Within HSE, TiCr3C2N2 (space group C2/m) is found to have a heat of formation of -0.06 eV atom⁻¹.
Sr2FeCrSe6 (space group Fm-3m) was studied in PET-OMat-S (machine-learned potential), where its polycrystalline longitudinal sound velocity equals 3.103 km/s, its transverse sound velocity vt of the polycrystalline aggregate equals 0.844 km/s and its θD^el equals 99.14 K.